B3LYP-D4/C-PCM run on third intermediate in the aqueous cleavage of the Ge-O bond of Ge(OH)2F-OSiH3 (a cluster model of SiGe's oxide) by HF with H3O⁺, 3 further explicit waters, etchant at 1 mol/L, its parts already together, associative path; at this point: adduct finished: Ge–O_LG distance (LG: leaving group) = 1.798 Å
B3LYP-D4/C-PCM run on intermediate in the aqueous cleavage of the Ge-O bond of Ge(GeH3)3-OH (a cluster model of germanium) by F⁻, 3 further explicit waters, etchant at 1 mol/L, associative path; at this point: adduct finished: Ge–O_LG distance (LG: leaving group) = 1.977 Å, Ge–F distance to the incoming group = 2.256 Å, entering group–reaction centre–leaving group bond angle = 177 deg
B3LYP-D4/C-PCM run on first intermediate in the aqueous cleavage of the Ge-O bond of Ge(OGeH3)(OH)2-OGeH3 (a cluster model of GeO2) by water, 3 further explicit waters, in pure water, associative path; at this point: adduct finished: Ge–O_LG distance (LG: leaving group) = 1.811 Å
B3LYP-D4/C-PCM run on second transition state in the aqueous cleavage of the Ge-O bond of Ge(OH)3-OGe(OH)3 (a cluster model of GeO2) by acid hydrolysis with H3O⁺, 3 further explicit waters, etchant at 1 mol/L, associative path; at this point: H transfer finished: Ge–O_LG distance (LG: leaving group) = 1.900 Å, imaginary frequency (absolute value) = 427 1/cm
B3LYP-D4/C-PCM run on first intermediate in the aqueous cleavage of the Ge-O bond of Ge(OH)3-OH by HF with H3O⁺, 3 further explicit waters, etchant at 1 mol/L, its parts already together, associative path; at this point: adduct finished: Ge–O_LG distance (LG: leaving group) = 1.833 Å, Ge–F distance to the incoming group = 1.879 Å, entering group–reaction centre–leaving group bond angle = 88 deg
B3LYP-D4/C-PCM run on the first intermediate in the aqueous cleavage of the Ge-O bond of Ge(OH)3-OSiH3 (a cluster model of SiGe's oxide) by HCl, 3 further explicit waters, etchant at 1 mol/L, its parts already together, associative path; at this point: adduct finished: Ge–O_LG distance (LG: leaving group) = 1.858 Å, Ge–Cl distance to the incoming group = 2.479 Å, entering group–reaction centre–leaving group bond angle = 180 deg
B3LYP-D4/C-PCM run on second intermediate in the aqueous cleavage of the Ge-O bond of Ge(OH)3-OSi(OH)3 (a cluster model of SiGe's oxide) by HCl, 3 further explicit waters, etchant at 1 mol/L, its parts already together, associative path; at this point: adduct finished: Ge–O_LG distance (LG: leaving group) = 2.002 Å, Ge–Cl distance to the incoming group = 2.324 Å, entering group–reaction centre–leaving group bond angle = 180 deg
B3LYP-D4/C-PCM run on second intermediate in the aqueous cleavage of the Ge-O bond of Ge(OH)3-OSiH3 (a cluster model of SiGe's oxide) by NH3, 3 further explicit waters, etchant at 1 mol/L, associative path; at this point: adduct finished: Ge–O_LG distance (LG: leaving group) = 1.859 Å, Ge–N distance to the incoming group = 2.058 Å, entering group–reaction centre–leaving group bond angle = 88 deg
B3LYP-D4/C-PCM run on first transition state in the aqueous cleavage of the Ge-O bond of GeH3-OH by H3PO4, 3 further explicit waters, etchant at 1 mol/L, associative path; at this point: Ge-O forms and 2 H transfers finished: Ge–O_LG distance (LG: leaving group) = 1.911 Å, imaginary frequency (absolute value) = 634 1/cm, Ge-O distance (forming bond) = 2.810 Å, attack angle relative to the bond to the leaving group = 166 deg
B3LYP-D4/C-PCM run on intermediate in the aqueous cleavage of the Ge-O bond of GeH2(GeH3)-OH (a cluster model of germanium) by HCl, 3 further explicit waters, etchant at 1 mol/L, its parts already together, associative path; at this point: adduct finished: Ge–O_LG distance (LG: leaving group) = 2.353 Å, Ge–Cl distance to the incoming group = 2.406 Å, entering group–reaction centre–leaving group bond angle = 174 deg
B3LYP-D4/C-PCM run on the fifth transition state in the aqueous cleavage of the Ge-O bond of Ge(OH)F2-OGe(OH)3 (a cluster model of GeO2) by OH⁻, 3 further explicit waters, etchant at 1 mol/L, associative path; at this point: 2 H transfers finished: Ge–O_LG distance (LG: leaving group) = 1.986 Å, imaginary frequency (absolute value) = 516 1/cm
B3LYP-D4/C-PCM run on third transition state in the aqueous cleavage of the Ge-O bond of GeCl3-OGeH3 (a cluster model of GeO2) by water, 3 further explicit waters, in pure water, associative path; at this point: H transfer finished: Ge–O_LG distance (LG: leaving group) = 1.903 Å, imaginary frequency (absolute value) = 607 1/cm
B3LYP-D4/C-PCM run on TS2 (GeCl2(OH)-OGeH3 + HCl, Ge–O cleavage, GeO2 cluster model, aq.), 3 further explicit waters, etchant at 1 mol/L, its parts already together, associative path; at this point: H transfer finished: Ge–O_LG distance (LG: leaving group) = 1.904 Å, imaginary frequency (absolute value) = 578 1/cm
B3LYP-D4/C-PCM run on the second transition state in the aqueous cleavage of the Ge-O bond of Ge(OH)3-OGe(OH)3 (a cluster model of GeO2) by NH3, 3 further explicit waters, etchant at 1 mol/L, associative path; at this point: Ge-O forms finished: Ge–O_LG distance (LG: leaving group) = 1.836 Å, imaginary frequency (absolute value) = 70 1/cm, Ge-O distance (forming bond) = 2.915 Å, attack angle relative to the bond to the leaving group = 77 deg
B3LYP-D4/C-PCM run on intermediate in the aqueous cleavage of the Ge-O bond of GeH3-OH by HF2⁻, 3 further explicit waters, etchant at 1 mol/L, associative path; at this point: adduct finished: Ge–O_LG distance (LG: leaving group) = 2.292 Å, Ge–F distance to the incoming group = 1.890 Å, entering group–reaction centre–leaving group bond angle = 179 deg
B3LYP-D4/C-PCM run on fourth transition state in the aqueous cleavage of the Ge-O bond of GeCl(OH)2-OGeH3 (a cluster model of GeO2) by water, 3 further explicit waters, in pure water, associative path; at this point: Ge-O breaks finished: Ge–O_LG distance (LG: leaving group) = 2.607 Å, imaginary frequency (absolute value) = 81 1/cm
B3LYP-D4/C-PCM run on second transition state in the aqueous cleavage of the Ge-O bond of Ge(OH)3-OSi(OH)3 (a cluster model of SiGe's oxide) by F⁻, 3 further explicit waters, etchant at 1 mol/L, associative path; at this point: Ge-O breaks finished: Ge–O_LG distance (LG: leaving group) = 2.984 Å, imaginary frequency (absolute value) = 54 1/cm
B3LYP-D4/C-PCM run on the third transition state in the aqueous cleavage of the Ge-O bond of Ge(OH)F2-OGe(OH)3 (a cluster model of GeO2) by OH⁻, 3 further explicit waters, etchant at 1 mol/L, associative path; at this point: 2 H transfers finished: Ge–O_LG distance (LG: leaving group) = 1.779 Å, imaginary frequency (absolute value) = 899 1/cm
B3LYP-D4/C-PCM run on intermediate state in Ge-O bond cleavage by Cl⁻(aq) in GeO2 modeled as the cluster Ge(OH)3-OGe(OH)3, 3 further explicit waters, etchant at 1 mol/L, associative path; at this point: adduct finished: Ge–O_LG distance (LG: leaving group) = 1.838 Å, Ge–Cl distance to the incoming group = 2.527 Å, entering group–reaction centre–leaving group bond angle = 179 deg
B3LYP-D4/C-PCM run on fourth transition state in the aqueous cleavage of the Ge-O bond of Ge(OH)F2-OGe(OH)3 (a cluster model of GeO2) by H3PO4, 3 further explicit waters, etchant at 1 mol/L, associative path; at this point: 2 H transfers finished: Ge–O_LG distance (LG: leaving group) = 2.034 Å, imaginary frequency (absolute value) = 616 1/cm
B3LYP-D4/C-PCM run on second intermediate in the aqueous cleavage of the Ge-O bond of GeF3-OSiH3 (a cluster model of SiGe's oxide) by H2O2 (keeping its O-O bond), 3 further explicit waters, etchant at 1 mol/L, associative path; at this point: adduct finished: Ge–O_LG distance (LG: leaving group) = 1.823 Å
B3LYP-D4/C-PCM run on second transition state in the aqueous cleavage of the Ge-O bond of Ge(OH)2F-OGe(OH)3 (a cluster model of GeO2) by H2O2 (keeping its O-O bond), 3 further explicit waters, etchant at 1 mol/L, associative path; at this point: H transfer finished: Ge–O_LG distance (LG: leaving group) = 1.913 Å, imaginary frequency (absolute value) = 496 1/cm
B3LYP-D4/C-PCM run on second transition state in the aqueous cleavage of the Ge-O bond of Ge(OH)3-OSiH3 (a cluster model of SiGe's oxide) by HBr, 3 further explicit waters, etchant at 1 mol/L, its parts already together, associative path; at this point: Ge-O breaks finished: Ge–O_LG distance (LG: leaving group) = 2.414 Å, imaginary frequency (absolute value) = 93 1/cm
B3LYP-D4/C-PCM run on the fourth transition state in the aqueous cleavage of the Ge-O bond of GeF3-OSiH3 (a cluster model of SiGe's oxide) by HF, 3 further explicit waters, etchant at 1 mol/L, associative path; at this point: H transfer finished: Ge–O_LG distance (LG: leaving group) = 2.038 Å, imaginary frequency (absolute value) = 470 1/cm